Calculated properties

formula & case & functional & remark & areal density of contacts from the film's O to the electrode's Pt [per nm²] & shortest length of contacts from the film's O to the electrode's Pt [Å] & mean length of contacts from the film's O to the electrode's Pt [Å] & areal density of contacts from the film's Hf to the electrode's Pt [per nm²] & shortest length of contacts from the film's Hf to the electrode's Pt [Å] & mean length of contacts from the film's Hf to the electrode's Pt [Å] \\
\hline
shorted Hf0.5Zr0.5O2-based FeCAP (Pca21 phase, (111) orientation) with Pt(111) electrodes & 6 cation planes thick, ordered alloy, fcc Pt strained to fit the film, abrupt single-domain model, polarization counted from cubic fluorite, with 1/2 O removed for each outermost cation at its top interface, polarized toward the top interface, at the interface that the polarization points away from & r²SCAN+rVV10 & not checked against measurements; an electrode reconstructed & 6.6 & 2.02 & 2.12 & 13.3 & 3.05 & 3.45 \\